DFT results

- Cs2VO4H (Cmc21): r²SCAN electron mass (along a) 1.5 m_e, electron mass (along c) 12 m_e, electron mass (along b) 13 m_e
- potassium trivanadate (P21/m): r²SCAN electron mass (along b) 1.9 m_e, electron mass (along a) 2.5 m_e
- RbAcSeS (R3m): r2SCAN+rVV10 electron mass (in the ab plane) 0.57 m_e, electron mass (along c) 1.2 m_e
- Sr4N2Se (Cmcm): r²SCAN electron mass (along b) 0.33 m_e, electron mass (along c) 0.34 m_e, electron mass (along a) 0.35 m_e
- SrFeO3 (P21/m): r2SCAN+U electron mass (along b) 0.41 m_e, electron mass (at 10° from the normal to the bc plane) 4.3 m_e, electron mass (at 10° from c) 13 m_e
- antimonic oxide (Cmcm): r²SCAN electron mass (along c) 0.29 m_e, electron mass (along a) 0.34 m_e, electron mass (along b) 0.38 m_e
- Cs2CoI4 (Pnma): r2SCAN+U+rVV10 electron mass (along a) 19 m_e
- Mn2O3Br (Pnma): r2SCAN+U electron mass (along c) 1.6 m_e, electron mass (along a) 1.6 m_e, electron mass (along b) 4.6 m_e
- C17H17NO4Zn (C2): r2SCAN+rVV10 electron mass (along c) 2.1 m_e, electron mass (along b) 2.1 m_e
- NaLiMoBr6 (P-31c): r2SCAN+U+rVV10 electron mass (in the ab plane) 1.1 m_e, electron mass (along c) 0.74 m_e
- Rb3MgH5 (I4/mcm): r²SCAN electron mass (in the ab plane) 1.0 m_e, electron mass (along c) 0.57 m_e
- Cs5NaAs2 (P63/mmc): r2SCAN+rVV10 electron mass (in the ab plane) 0.27 m_e, electron mass (along c) 0.24 m_e
- Tl5IF4 (C2/m): r2SCAN+rVV10 electron mass (at 15° from [101]) 0.28 m_e, electron mass (along b) 0.31 m_e, electron mass (at 4° from [10−1]) 0.38 m_e
- Al2(CN2)3 (R-3c): r²SCAN electron mass (in the ab plane) 1.3 m_e, electron mass (along c) 0.73 m_e
- CsPbVBr6 (C2): r2SCAN+U+rVV10 electron mass (along b) 8.0 m_e, electron mass (at 3° from a) 21 m_e
- Rb2MgHF3 (Immm): r²SCAN electron mass (along b) 0.56 m_e, electron mass (along a) 0.72 m_e, electron mass (along c) 1.3 m_e
- TlCdMoF7 (Cmcm): r2SCAN+U electron mass (along a) 3.2 m_e, electron mass (along b) 4.8 m_e, electron mass (along c) 6.9 m_e
- MgZnS2 (Pmc21): r²SCAN electron mass (along a) 0.22 m_e, electron mass (along c) 0.27 m_e, electron mass (along b) 0.28 m_e
- C18H30Br2N6O8 (P-1): r2SCAN+rVV10 electron mass (at 6° from [10−1]) 1.3 m_e, electron mass (at 11° from b) 6.1 m_e, electron mass (at 22° from the normal to the bc plane) 28 m_e
- Rb3BaMg2Cl9 (P-3m1): r2SCAN+rVV10 electron mass (in the ab plane) 0.55 m_e, electron mass (along c) 0.50 m_e
- Rb5Li6B11O22 (C2): r²SCAN electron mass (along b) 0.60 m_e, electron mass (at 5° from a) 0.61 m_e, electron mass (at 5° from the normal to the ab plane) 0.77 m_e
- Mo2TeSe3 (P3m1): r2SCAN+rVV10 electron mass (in the ab plane) 0.52 m_e, electron mass (along c) 11 m_e
- Sr3GaP3 (Cmce): r2SCAN+rVV10 electron mass (along c) 0.45 m_e, electron mass (along b) 0.58 m_e, electron mass (along a) 0.70 m_e
- CaMg2F6 (C2/m): r²SCAN electron mass (at 12° from the normal to the bc plane) 0.58 m_e, electron mass (across that direction) 0.61 m_e